First-principles data

formula  space group  system  functional  remark  formation energy relative to the most stable B site in the extreme Ru-rich limit, where a native defect has zero formation energy [eV]  formation energy relative to the most stable B site in the extreme Si-rich limit, where a native defect has zero formation energy [eV]  relative formation energy of B (most stable site = 0) at chemical potentials midway between the two limits [eV]
RuSi  Pm$\bar{3}$m, #221  boron interstitial  r²SCAN  not checked against measurements  1.45  0.72  1.08